First-principles data

At the r²SCAN+SOC level, a Si-on-Al substitution (Si_Al) (site 3 of 3) in Al3Au8 in R-3c (1 in 12) (remark: doubtful: it includes the strain energy of another functional's geometry) shows a substitution energy of 1.73 eV. According to GGA-PBEsol, Y3Co2Ni in P4/mmm has a magnetic moment of 0.14 μB/atom. According to GGA-PBEsol, CuMgNiY(110) in F-43m (11.4 Å film) has a surface energy of 1.19 J/m2. According to GGA-PBEsol, Hf4AuSnN2 in P-6m2 has a density of states within about 0.4 eV of the Fermi level of 0.372 states/eV per atom. According to r²SCAN, Cs2F6Tc(11-20) in P-3m1 (6.2 Å film) has a surface energy of 0.31 J/m2. According to PET-MAD-S 1.6 (machine-learned potential), AgMo5(110) in C2/m (7.7 Å film) has a surface energy of 2.81 J/m2. According to MACE-MPA-0 (machine-learned potential), Cr8Mn3Si5 in Pm-3m has a shear modulus (Hill average) of 58.35 GPa, a Young's modulus (Hill average) of 153.8 GPa, an elastic constant C11 of 181.0 GPa, an elastic constant C12 of 120.4 GPa, an elastic constant C44 of 90.29 GPa and a highest zone-centre vibration of the computed cell of 357.3 cm⁻¹. According to r²SCAN, CaMg5Sc4 in P4/mmm has a lattice constant a of 3.645 Å and a lattice constant c of 18.61 Å. At the LDA (VWN) level, a Br-on-S substitution (Br_S) in HfSTe in P2_1/m (1 in 8) shows a calculated gap between filled and empty levels of 0.000 eV. According to SevenNet-l3i5 (machine-learned potential), Cs2Ge2PbTe4 in C2/m has a shear modulus (Hill average) of 5.90 GPa, a Young's modulus (Hill average) of 16.01 GPa, a highest zone-centre vibration of the computed cell of 159.6 cm⁻¹, a Poisson's ratio (Hill average) of 0.356, a longitudinal speed of sound in a polycrystal of 2.213 km/s and a transverse speed of sound in a polycrystal of 1.045 km/s. According to GGA-PBEsol, the (10-10) surface of SnGe in P63mc (7.5 Å film, hydrogen-capped) has an electron affinity of 3.83 eV. According to r²SCAN, Al3C6Ga5 in Pm (remark: doubtful: two programs disagree under PBEsol) has a mean distance to the nearest neighbour of 1.987 Å, a lattice constant a of 5.829 Å, a lattice constant c of 8.762 Å and a mean distance from Ga to its 4 nearest neighbours of 2.107 Å. At the GGA-PBEsol level, GaInS2 in I4/mcm shows a formation energy of -0.54 eV/atom. At the PET-OMAD-S+D3(BJ) (machine-learned potential) level, a sheet of InClBr2 in C2 (1 layer) shows a cleavage energy of 0.27 J/m2. According to SOGGA, Ba2MnO6U in Fm-3m (remark: doubtful) has a calculated band gap of 0.00 eV. According to r²SCAN+SOC, a neutral vacancy on the Ge sublattice (V_Ge) in tetragonal GeP (32-atom cell) has a density of states within about 0.4 eV of the Fermi level of 0.245 states/eV per atom. At the r²SCAN+D3(BJ) level, a sheet of N3W2 in P6_3/mmc (3 layers) shows a cleavage energy of 0.63 J/m2. According to GGA-PBEsol, Ge2NiPd2V(001) in P2_1/m (21.6 Å film) has a surface energy of 1.99 J/m2. According to r²SCAN, a neutral Ag vacancy in Ba2AgCuTe2F2 in P-4m2 (32-atom cell) has a mean outward shift of the defect site's first shell of neighbours of -0.150 Å and a largest shift of a host atom of 0.155 Å. According to PBEsol+DMFT, FeRuSi in Cmcm has a largest lasting moment of a d shell in the paramagnet of 1.214 μB and a largest instantaneous moment of a d shell of 2.029 μB. According to WC, Sc3FeRu2Si3 in Amm2 has a density of states within about 0.4 eV of the Fermi level of 0.412 states/eV per atom, a spin polarisation near the Fermi level of -1.48 % and a largest spin moment on one atom of 0.487 μB. At the PET-OMat-S (machine-learned potential) level, a Ga-on-Cd substitution (Ga_Cd) in CdHgS2 in I-42d (1 in 8) shows a substitution energy of -0.13 eV. According to GW (G0W0 from HSE06), InN3Sc2 in I4/mmm has a calculated band gap of 1.59 eV. At the r²SCAN level, Sn2GeSiO8 in P2/m (remark: doubtful: the cell and its end members may not have kept one structure) shows an energy of mixing from Ge3SiO8 and Sn3SiO8 in the P2/m structure of 28.03 meV/atom. According to GGA-PBEsol, NiWP2 in P63/mmc has a formation energy of -0.57 eV/atom. At the r²SCAN+SOC level, a Sb-on-Se substitution (Sb_Se) (next to 3 Ta) in a sheet of MoSe4Ta (1 in 24) (remark: doubtful: it includes the strain energy of another functional's geometry) shows a substitution energy of 2.42 eV. At the AM05 level, a Pb-on-Ni substitution (Pb_Ni) in L12 AlNi3 (8.33% Pb) shows a net spin moment of the cell of 0.000 μB and a largest spin moment on one atom of 0.000 μB. According to PET-OMat-S (machine-learned potential), Ba4TiCoO8 in Cmmm has a volume of 15.4 Å³/atom. According to SCAN+rVV10, the (010) surface of NbCuTe2 in P21/m (7.5 Å film) (remark: doubtful: it includes the strain energy of another functional's geometry) has a surface energy of 0.74 J/m2. According to r²SCAN, a Cu-on-vanadium substitution (Cu_V) in palmierite-type O8Sr3V2 (1 in 4) has a net spin moment of the cell of 2 μB and a largest spin moment on one atom of 0.730 μB. According to HSE03, Pd6SiZn(100) in I4/mmm (6.1 Å film) has a work function of 5.02 eV. According to r²SCAN, As2Sr3(100) in Immm (6.8 Å film) has a work function of 2.97 eV.